Computed values

r2SCAN+rVV10 gives the band of the bend of SiH bonded to three Si (the lower in wavenumber of 2 such; 2 modes per cell) at the reacting site after the step Si2H6(g) → SiH3* + SiH3* (at two bonded surface atoms (bare Ge and bare Ge)) on otherwise H-covered Si(110) (1.3 nm² cell) (remark: the product may have lower forms) an intensity-weighted average harmonic wavenumber of 615 1/cm and a harmonic freq. (deuterated, H → D) of 463 1/cm.
r2SCAN+rVV10 predicts that a gain peak (mostly the C-O stretch of CO bonded to Mo; the 2nd highest in wavenumber of 4 such) in the infrared difference spectrum (after less before, reacting groups only, field normal to the surface, 20 cm-1 line width) of the step Mo(CO)6 → Mo(CO)5* + CO on α-cristobalite SiO2(101) surface with 4.9 single silanol groups per nm² (1.6 nm² cell) (remark: such values missed their lab check in r2SCAN+rVV10; the product may have lower forms) has a wave number (harmonic) of 2017 1/cm.
rev-vdW-DF2 gives the band of the symmetric C-H stretch of CH3 bonded to N (one mode per cell) at the reacting site after the step SiMe3(NMe2) → SiMe3* + NMe2* on bare monoclinic HfO2(-111) (1.3 nm² cell) (remark: such values missed their lab check in r2SCAN+rVV10; the product may have lower forms) a wave number (harmonic) of 2867 1/cm.
DFT (PBEsol) gives the band of the Si-N stretch of NH2 bonded to Hf and Si (mixed with the motion of the slab's own bonds; one mode per cell) at the reacting site after the step N-H* + Hf(NMe2)4 → N-Hf(NMe2)3* + HNMe2 on β-Si3N4(0001) with 6.0 NH2 and 6.0 NH per nm² (1.5 nm² cell) (remark: such values missed their lab check in r2SCAN+rVV10; the product may have lower forms) a wave number (harmonic) of 775 1/cm.
PBEsol at r2SCAN's lattice gives Si on Ga's site next to interstitial O in InGaZnO4 (space group P2/m) (Ga and Zn ordered in rows, charge -1, C1 symmetry, local vibrational mode: the highest of 4) (remark: its lab check passed, but had no case like this) a wave number within the harmonic approximation of 890 1/cm.
r2SCAN meta-GGA gives a defect pair of a chlorine substitutional on carbon and a silicon-on-carbon antisite (ClC–SiC) in 4H-silicon carbide (4H polytype, charge +1, Cs symmetry, local vibrational mode: the highest of 3, in a phonon gap) (remark: its lab check passed, but had no case like this; the structure may be metastable in r2SCAN) a wave number within the harmonic approximation of 696 1/cm and a harmonic frequency with the defect's ²⁸Si replaced by ³⁰Si of 685 1/cm.